DFT results

compound & symmetry & method & EFG tensor eigenvalue Vzz for Ag [×10²¹ V/m²] & ηQ(Ag) & EFG tensor eigenvalue Vzz for B [×10²¹ V/m²] & ηQ(B) & B quadrupolar coupling constant CQ (absolute value) [MHz] & highest nuclear quadrupole resonance frequency of boron [MHz] \\
\hline
AgBSe₂ & C2/m & r2SCAN+rVV10 & -16.0 & 0.32 & 2.46 & 0.12 & 2.42 & 1.21 \\